DFT-r2SCAN gives Dy$_2$SnS$_5$ (Pbam, no. 55) (at 300 K) a lattice thermal conductivity κ$_L$ in the a direction of 2.6 W/mK, a κ$_L$,b of 3.6 W/mK and a lattice thermal conductivity κ$_l$ in the c direction of 4.6 W/mK.